When the reaction SiFCH3* → CH3* + SiF* on Mo(110) is calculated with r2SCAN+rVV10//rev-vdW-DF2 (remark: the same calculation in rev-vdW-DF2 missed its lab check), the forward barrier E$_{a}$,fwd, referenced to the adsorbed reactant is 0.28 eV.